Computed values

DFT-PBEsol gives Ca5MgTe6 [P31m] a formation energy of -1.36 eV per atom.
r2SCAN+rVV10 gives ScInAl2N4 (scandium indium aluminum nitride) [#166] (remark: doubtful: it includes the strain energy of another functional's geometry) a formation energy of -1.25 eV per atom.
DFT-PBEsol predicts that LaAuSn [F-43m] has a formation energy of -0.89 eV per atom.
DFT-HSE06 predicts that intermetallic MnOs2Al3 [#65] has a formation energy of -0.48 eV per atom.